rhombohedral Ba2SrWO6 in R-3, uniaxial [0001] strain of -0.5% by LDA -> calculated electronic band gap 2.94 eV